Q: What does DFT-r2SCAN give for tetragonal K4InBr5(001) surface (I4/m, No. 87) (film 6.5 angstroms in thickness)?
A: The γ_surf is 0.12 J/m².

Task: estimate the SOGGA result for neutral antisite aluminum on the germanium sublattice (Al(Ge)) in tetragonal Ni9AlGe2 (P4/mmm, No. 123) (simulation box of 48 atoms).
Answer: electronic density of states near the Fermi level (within about 0.4 eV) 0.937 states/eV per atom, total magnetization of the cell 0.022 μ_B and maximum atom-resolved spin moment 0.001 μ_B

Q: What does DFT-PBEsol give for tetragonal MgHgPb2P4 (I-4, No. 82)?
A: The ΔHf is 0.06 eV/atom.

Task: estimate the PET-OMat-S (machine-learned potential) result for W substituting for V in Ti4VGe3 (C2/c) (1 in 4).
Answer: energy of substitution 0.38 eV

Task: estimate the WC result for Ga substituting for Mg in MgO (Fm-3m) (12.5% Ga) (remark: doubtful).
Answer: total magnetization of the cell 0.120 μ_B and maximum atom-resolved spin moment 0.039 μ_B

Q: What does PET-OMat-S (machine-learned potential) give for hexagonal ZrCu2Ga(10-10) surface (P63/mmc, No. 194) (film 7.2 angstroms in thickness)?
A: The γ_surf is 1.84 J/m².

Q: What does r2SCAN+D3(BJ) give for a neutral In vacancy in InSb2O4Br (P4/mmm) (32-atom cell, from the pure elements)?
A: The formation energy is 6.46 eV.

Q: What does SOGGA give for the (100) surface of NpAl4 (Imma) (4.4 Å film) (remark: not the ground state; doubtful)?
A: The electronic density of states near the Fermi level (within about 0.2 eV) is 1.999 states/eV per atom and the spin polarization around the Fermi energy is 63.08 %.